First-principles data

With DFT-PBEsol, we obtain for GaAlBi2 [#122] an average volume per atom of 31.9 A^3/atom.
With HSEsol, we obtain for Cu13Zn3 [#187] a density of states N(E) averaged over approximately E_F ± 0.4 eV of 0.213 states/eV per atom.
With HISS, we obtain for a nanosheet of SiSSe [#14] (2 layers thick) a calculated minimum direct band gap of 4.475 eV.
Calculations on the (110) surface of RhPt [I41/amd] (5.4 Å film) with r²SCAN+SOC yield a density of states N(E) averaged over approximately E_F ± 0.2 eV of 1.982 states/eV per atom.
With SevenNet-0 (machine-learned potential), we obtain for Ta11TiSn2Pb2 [C2] a Voigt–Reuss–Hill shear modulus of 42.02 GPa, a Young's modulus (Voigt–Reuss–Hill average) of 116.7 GPa, a highest Γ-point phonon frequency of the simulation cell of 179.9 1/cm, an excess enthalpy over a mechanical mixture of F4132 Ti6SnPb and F4132 Ta6SnPb of 3.093 meV atom⁻¹, a Poisson's ratio (Voigt–Reuss–Hill average) of 0.388 and a polycrystalline longitudinal sound velocity of 3.967 km s⁻¹.
Calculations on neutral Ga on the Hf site (site 1 of 2) in Hf4GaSnN2 [#187] (pure-element reservoirs, 32-atom supercell) with DFT-r2SCAN (remark: doubtful) yield an energy of formation of 3.42 eV.
With LAK, we obtain for Ag2SiS3 [#36] an electron effective mass m* of 0.27 m₀.
With r²SCAN+D4, we obtain for the (10-10) surface of RbK4CuSb2 [R-3m] (8.5 Å film) a work function of 2.42 eV.
Calculations on the (11-20) surface of KInO2 [#194] (8.3 Å thick) with HISS yield an electron affinity χ of 1.54 eV.
Calculations on the (11-20) surface of Ti2WMoC4 [R3m] (7.6 Å film) with DFT-r2SCAN yield a density of states N(E) averaged over approximately E_F ± 0.2 eV of 0.390 states/eV per atom.
Calculations on a neutral interstitial H atom in Ca2Pd3Bi [#166] (calculated in a cell of 24 atoms) with DFT-r2SCAN yield a largest atomic shift in the host crystal of 0.089 Å.
Calculations on Ir replacing Rh in a sheet of RhSbS3 (site fraction 1/8) with DFT (LDA) (remark: doubtful: it includes the strain energy of another functional's geometry) yield a substitution energy E_sub of 0.47 eV.
Calculations on Ag replacing Ir (6-fold site) in La3Ir7Pd2 [#12] (site fraction 1/21) with MACE-MPA-0 (machine-learned potential) yield a substitution energy E_sub of 1.04 eV.
With PET-MAD-S 1.6 (machine-learned potential), we obtain for the (10-10) surface of Cu2Al [#164] (3.6 Å thick) a surface energy σ of 1.75 J/m2.
With DFT-HSE06, we obtain for the (110) surface of Nb4Mn5Al [#123] (8.6 Å thick) a magnetic moment of 0.89 μB/atom.
Calculations on Sn3Si2GeN8 [#8] with DFT-HSE06 yield an average volume per atom of 10.9 A^3/atom.